DFT results

- bare β-Ga2O3(010), surface Ga atom (bonded to 5 O; 1.8 Å below the adsorbate-free surface's top heavy atom) beside reacted SiH2I2 (split into SiH2 (on O) and 2 × I (on Ga)), coverage 0.73 per nm²: r²SCAN+rVV10 (remark: the surface is metastable, as it has a lower form; other products may be lower) length of the shortest gallium–oxygen bond 1.84 Å, longest Ga–O bond 2.08 Å